At the HSE06 level, H interstitial in low-density amorphous InGaZnO4 (5.24 g/cm³) (168-atom supercell, sample 3, E_F at the CBM, referenced to ½H2) (remark: a learned potential made the glass; not checked against measurements) shows a formation energy E^f[X^q] of the lowest-energy site, q = +1 of -1.18 eV, a most-stable-site formation energy (charge -1, only hydridic H counted at -1) of 0.19 eV and a lowest formation energy over all sites for a hydroxyl next to two trapped electrons at charge -1 of -0.74 eV.
At the HSE06 level, oxygen vacancy (V_O) in amorphous indium gallium zinc oxide with In:Ga:Zn = 1:3:2 (168-atom supercell, sample 7, E_F at the CBM, referenced to ½O2) (remark: a learned potential made the glass; not checked against measurements) shows a formation energy E^f[X^q] of the lowest-energy site, q = +2 of 3.31 eV and a formation energy E^f[X^q] of the lowest-energy site, q = 0 of 2.32 eV.
According to DD-PBE0, oxygen vacancy (V_O) in amorphous indium gallium zinc oxide with In:Ga:Zn = 3:2:1 (174-atom supercell, sample 6, E_F at the CBM, referenced to ½O2) (remark: a learned potential made the glass; not checked against measurements) has a formation energy E^f[X^q] of the lowest-energy site, q = +2 of 2.63 eV and a formation energy E^f[X^q] of the lowest-energy site, q = 0 of 2.60 eV.
According to HSE06, H_i in a-In-Zn-O (In:Zn = 1:1) (mean over samples, Fermi level at the conduction band minimum, against ½H2) (remark: a learned potential made the glass; not checked against measurements) has a formation energy E^f[X^q] of the lowest-energy site, q = +1 of -1.38 eV and a most-stable-site formation energy (charge -1, only hydridic H counted at -1) of 0.86 eV.
According to HSE06, oxygen vacancy (V_O) in amorphous indium gallium zinc oxide with In:Ga:Zn = 2:1:3 (162-atom supercell, sample 3, E_F at the CBM, referenced to ½O2) (remark: a learned potential made the glass; not checked against measurements) has a formation energy E^f[X^q] of the lowest-energy site, q = 0 of 2.77 eV.
According to HSE06, oxygen vacancy (V_O) in amorphous indium gallium zinc oxide with In:Ga:Zn = 1:1:2 (162-atom supercell, sample 1, E_F at the CBM, referenced to ½O2) (remark: a learned potential made the glass; not checked against measurements; corrected for the glass's own relaxation) has a formation energy E^f[X^q] of the lowest-energy site, q = +2 of 2.39 eV.
At the DD-PBE0 level, H_i in a-Ga-Zn-O (Ga:Zn = 5:1) (174-atom supercell, sample 2, E_F at the CBM, referenced to ½H2) (remark: a learned potential made the glass; not checked against measurements; includes a lasting rearrangement of the glass) shows a lowest formation energy over all sites for a hydroxyl next to two trapped electrons at charge -1 of -0.67 eV.
According to r²SCAN, hydrogen interstitial (H_i) in a-In-Ga-Zn-O with In:Ga:Zn = 4:2:3 (168-atom supercell, sample 1, E_F at the CBM, referenced to ½H2) (remark: a learned potential made the glass; not checked against measurements) has a formation energy E^f[X^q] of the lowest-energy site, q = +1 of -1.40 eV and a most-stable-site formation energy (charge -1, only hydridic H counted at -1) of 1.00 eV.